HSE06 on r2SCAN geometries predicts that an O atom (bonded to 3 Zn; to 4 Zn without the defect; 3.19 Å from the defect) at an O vacancy holding two H (charge 0; as two H on metals; the missing O was bonded to 4 Zn; nearest metals Zn at 1.7 Å, Zn at 2.0 Å, Zn at 2.5 Å, Zn at 3.1 Å and Zn at 3.4 Å) in non-crystalline In-Zn oxide of metal composition In:Zn = 1:3 (remark: such values missed their lab check; a learned potential made the glass; includes a lasting rearrangement of the glass) has a ¹⁷O quadrupole coupling constant (C_Q) of 5.16 MHz.
LAK on r2SCAN geometries predicts that an O atom (bonded to 2 In, 1 Ga and 1 Zn; 2.60 Å from the defect) at an O vacancy holding two H (charge +2; as one H on metal and a hydroxyl; the missing O was bonded to 2 Ga and 1 Zn; nearest metals Ga at 1.7 Å, Zn at 2.1 Å, Ga at 2.9 Å, Ga at 3.1 Å and Zn at 3.3 Å) in amorphous mixed oxide of indium, gallium and zinc in the atomic proportions 1:2:1 (remark: such values missed their lab check; a learned potential made the glass; includes a lasting rearrangement of the glass) has a ¹⁷O quadrupole coupling constant (C_Q) of 3.30 MHz.